Calculated properties

[B2GP-PLYP-D3(BJ)//ωB97X-D3(BJ)] gas-phase ion-pair formation e⁻ + GeHEt2 → GeEt2⁺ + H⁻ + e⁻ (remark: not checked against measurements): thermochemical threshold energy at 0 K = 9.30 eV
[r2SCAN-D4//ωB97X-D3(BJ)] the gas-phase ion-pair formation e⁻ + 1-C4F8 → C2F5⁺ + C2F3⁻ + e⁻, parent molecule: octafluoro-1-butene (remark: not checked against measurements): thermochemical threshold energy at 0 K = 11.44 eV
[B2GP-PLYP-D3(BJ)//ωB97X-D3(BJ)] electron-impact fragmentation of BHF2 gas into the cation BHF⁺ and the atomic anion F⁻ (remark: not checked against measurements): thermochemical threshold energy at 0 K = 11.93 eV
[PBE0-D3(BJ)//ωB97X-D3(BJ)] dissociative electron capture by gaseous SnH2(C2H4) to give SnH(C2H4)⁻ and atomic hydrogen (remark: not checked against measurements): thermochemical threshold energy at 0 K = 1.19 eV
[r2SCAN-D4//ωB97X-D3(BJ)] gas-phase ion-pair formation e⁻ + Ta(tBu)Cl4 → TaCl4⁻ + tBu⁺ + e⁻ (remark: not checked against measurements; a ground state's spin is unsure): thermochemical threshold energy at 0 K = 6.81 eV
[B2GP-PLYP-D3(BJ)//ωB97X-D3(BJ)] gas-phase dissociative electron attachment e⁻ + IrCp(CO) → Ir(CO)⁻ + Cp (remark: not checked against measurements; a ground state's spin is unsure): thermochemical threshold energy at 0 K = 1.76 eV
[CCSD(T)//ωB97X-D3(BJ)] dissociative ionization of gaseous SnH3(CF3) to SnH3⁺ + CF3 + 2e⁻ by electron impact (remark: not checked against measurements): thermochemical threshold energy at 0 K = 10.50 eV
[PBE0-D3(BJ)//ωB97X-D3(BJ)] gas-phase dissociative ionization e⁻ + Si(OMe)3(OEt) → Si(OMe)2(OEt)⁺ + OCH3 + 2 e⁻ (remark: not checked against measurements): thermochemical threshold energy at 0 K = 11.09 eV
[r2SCAN-D4//ωB97X-D3(BJ)] electron-impact fragmentation of TiCl(NH2)2 gas into the cation Ti(NH2)2⁺ and the atomic anion Cl⁻ (remark: not checked against measurements): thermochemical threshold energy at 0 K = 7.91 eV
[PBE0-D3(BJ)//ωB97X-D3(BJ)] gas-phase dissociative ionization e⁻ + PCl2(NEt2) → PCl2 + NEt2⁺ (rearranged) + 2 e⁻ (remark: not checked against measurements): thermochemical threshold energy at 0 K = 8.10 eV
[r2SCAN-D4//ωB97X-D3(BJ)] the gas-phase dissociative electron attachment e⁻ + ZnH(tBu) → Zn(tBu)⁻ + H (remark: not checked against measurements): thermochemical threshold energy at 0 K = 2.29 eV
[B2GP-PLYP-D3(BJ)//ωB97X-D3(BJ)] gas-phase dissociative ionization e⁻ + HfCl2(OiPr) → HfCl2⁺ + OiPr + 2 e⁻ (remark: not checked against measurements): thermochemical threshold energy at 0 K = 12.95 eV